Simulation summary

| formula | symmetry | system | functional | remark | result |
|---|---|---|---|---|---|
| Pt9Pd3Sc2Mg2 | Fmm2, No. 42 | - | optB88-vdW | - | D(E) averaged from about 0.4 eV below to about 0.4 eV above E_F 0.780 states/eV per atom |
| TaNb2CN2 | P3m1 | - | PET-OMat-S (machine-learned potential) | without LO-TO splitting | highest phonon wavenumber at q = 0 (without LO–TO splitting) 666 cm^-1 |
| V2Ti2SrO9 | P1, No. 1 | - | PBE+U | - | highest spin magnetic moment among all atomic sites 1.020 μB |
| FeLuSi | P4/nmm, No. 129 | - | HISS | - | calculated bandgap energy 0.0 eV |
| Al2Ni | C2/m, No. 12 | (100) in-plane biaxial strain of +1.5% | LDA | - | D(E) averaged from about 0.2 eV below to about 0.2 eV above E_F 0.400 states/eV per atom; energy difference ΔE with respect to the unstrained lattice 4.196 meV per atom; mean in-plane stress σ_∥ (positive = tensile) 3.380 GPa |
| Zn2Au2Ca3Sb4 | P-3m1, No. 164 | (0001) in-plane biaxial strain of +2.4% | r2SCAN | - | D(E) averaged from about 0.4 eV below to about 0.4 eV above E_F 0.096 states/eV per atom; energy difference ΔE with respect to the unstrained lattice 13.09 meV per atom; mean in-plane stress σ_∥ (positive = tensile) 3.147 GPa |
| ZrLu3As4 | Cmmm, No. 65 | - | PBEsol | - | mean atomic volume 21 Å^3/atom |
| Ta2IrO6 | P-3m1 | on the lattice of Ru2IrO6 | HSE06 | - | D(E) averaged from about 0.2 eV below to about 0.2 eV above E_F 0.347 states/eV per atom |
| V2Sr3O8 | C2/m, No. 12 | - | r2SCAN | - | E_f -3.2 eV per atom |
| NiPtBa2Se6 | Fm-3m, No. 225 | - | PBEsol+SOC | - | D(E) averaged from about 0.2 eV below to about 0.2 eV above E_F 0.879 states/eV per atom |
| beta-VAg3O4 | - | - | HSE06 | - | E_f -1.1 eV per atom |
| Mg2STe | I-42d | - | r2SCAN | - | electron band mass 0.22 m_0 |